Rb3CdH5 (space group I4/mcm, #140), biaxial ε∥ = +2.4%, (001) plane / r²SCAN (remark: without LO-TO splitting) / highest-frequency Γ mode without LO–TO splitting 1424 cm-1
In3Al3NP5 (space group P3m1, #156), +1.5% axial strain in the [1-100] direction / GFN1-xTB (tight binding) (remark: without LO-TO splitting) / highest-frequency Γ mode without LO–TO splitting 435 cm-1
In4PAs3 (space group P3m1, #156) / r²SCAN (remark: without LO-TO splitting) / highest-frequency Γ mode without LO–TO splitting 314 cm-1
GaAl5P5As (space group Cm), +2% biaxial strain in the (001) plane / r²SCAN (remark: without LO-TO splitting) / highest-frequency Γ mode without LO–TO splitting 438 cm-1